crystal; space group; functional; result; experiment
BaCaN; P-3m1, #164; vdW-DF3-opt2; "theoretical density 3.79 g cm⁻³; decomposition energy ΔEd (compound minus competing phases) 49 meV/atom; density of states at the Fermi energy 0.43 per eV per atom"; -
Ca3V2O8; C2/m; r2SCAN; "theoretical density 3.46 g cm⁻³; decomposition energy ΔEd (compound minus competing phases) 0 meV/atom; E_coh 6.02 eV/atom"; Ca3V2O8 (R3c): density 3.177 g/cm³ (X-ray density)
palladium selenate (PdSeO₄); C2/c, #15; r2SCAN; "theoretical density 4.49 g cm⁻³; decomposition energy ΔEd (compound minus competing phases) 77 meV/atom; E_coh 3.55 eV/atom"; -
Ga₄AlAs₅; I-4, #82; r²SCAN+rVV10; "theoretical density 5.01 g cm⁻³; decomposition energy ΔEd (compound minus competing phases) 3 meV/atom; E_coh 3.59 eV/atom"; -